Computed values

formula  space group  system  method  remark  calculated E_g [eV]
Cu2SnTe3  Imm2  -  HSE  doubtful  0.3
orthorhombic Y-Re-Ru compound Y₂ReRu₂  No. 71  -  HSE12  -  0.0
tetragonal Ti-Nb-Co compound Ti₄NbCo₅  No. 123  at p = 16 GPa  GGA-PBEsol  -  0.0
tetragonal Rh-Co-Bi compound Rh₂CoBi  No. 139  120° spiral magnetic order  GGA-PBEsol  -  0.0